| Formula | Functional | Shortest B–Cu bond length between adsorbate and surface [Å] | Shortest O–Cu bond length between adsorbate and surface [Å] | Internal B-O bond length of the adsorbate [Å] | Longest O-C bond length in the adsorbate [Å] | Maximum C–C bond distance in the adsorbate [Å] |
|---|---|---|---|---|---|---|
| BOC(CH3)(CHC(CH3)(O)) adsorbed on Cu(111) | rev-vdW-DF2 | 2.03 | 2.17 | 1.35 | 1.37 | 1.50 |